Computed values

BaMgTe2 [Pnma], I on Te's site, site 4c at 0.13 0.25 0.75, in the growth that favours it most / r2SCAN+rVV10 with HSE06 band edges / E_form (E_F at midgap) -0.19 eV
monoclinic zirconium(IV) oxide, Si–Nb defect pair (SiZr–NbZr) / hybrid DFT (HSE06) (remark: some electrons of Nb_Zr–Si_Zr(-2) may be the host's own) / pair binding energy (isolated defects minus complex) for Nb_{Zr}⁻ + Si_{Zr}⁻ → (Nb_{Zr}–Si_{Zr})²⁻ 0.01 eV